Formula	System	Method	Result
metathesis reaction Rh(CH3)3F3 + Al(CH3)3 → Rh(CH3)4F2 + Al(CH3)2F in the gas phase	-	ωB97X-D3(BJ)	newly formed Al–F bond distance in product 2 1.67 angstrom; second-product Mayer bond order for the newly created Al–F bond 1.06; charge on the aluminum centre in the second product by Hirshfeld partitioning 0.65 e
post-reaction complex of the ligand exchange TaHF4 + AlH3 → TaH2F3 + AlH2F in the gas phase	S = 0	ωB97X-D3(BJ)	d(Al–F) for the bond formed by the reaction 1.65 angstrom; bond order (Mayer) of the Al–F bond formed on going from reactants to products 1.09